At the DFT (r2SCAN) level, CdLi2Se2 in P3m1, no. 156 shows a formation energy from the elements of -1.12 eV per atom.

At the DFT (PBEsol) level, Al2CoZr6 in P-62m, no. 189 shows a formation energy from the elements of -0.35 eV per atom.

According to hybrid DFT (HSE06), LaMg3N3 in P63/m has a formation energy from the elements of -0.81 eV per atom.

At the DFT (r2SCAN) level, AuLi3S2 in Ibam, no. 72 shows a formation energy from the elements of -1.17 eV per atom.